Fe-Pt-Ni compound Fe2PtNi (P2/m, #10) by GGA-PBE -> formation energy -0.08 eV per atom